{"compound": "HfZrO4", "space_group": "Pc", "system": "Al on Zr's site next to Y on Hf's site, an ordered alloy", "method": "HSE06 hybrid DFT", "remark": "the host may rearrange around Al_Zr–Y_Hf(+1)", "magnetic moment (q = +1) [μB]": 1}
{"compound": "BaS3Te(011) surface", "space_group": "Pnma", "system": "S-terminated, with Ba beneath", "method": "r²SCAN+rVV10", "calculated band gap energy at the crystal face [eV]": 2.12}